First-principles data

## V3Ti (Fm-3m)
PET-MAD-S 1.6 (machine-learned potential) results
bulk modulus: 126 GPa

## SnSc2CaO6 (R3)
DFT (PBEsol) results
bulk modulus: 158 GPa

## TiTaC (Pmmn)
r2SCAN meta-GGA results
volume: 13.4 Å³/atom

## InAl2Te3 (C2/m)
HSE06+D3(BJ) results
computed smallest direct gap: 2.026 eV

## BiLi4K2As (Pmm2)
HSE06 hybrid DFT results
volume: 26.2 Å³/atom

## perovskite InLaO3, -1.5% uniaxial deformation along [100]
DFT (PBEsol) results
remark: without LO-TO splitting
highest zone-center phonon: 598 cm-1

## paramontroseite VO2, (010) biaxial strain, ε = +1.2%
r²SCAN+rVV10 results
magnetic moment: 0.33 μB/atom

## gamma AlTi
optB88-vdW results
computed band gap: 0.00 eV
experiment: AlTi (phase not stated): band gap = 0 eV (metallic, no gap)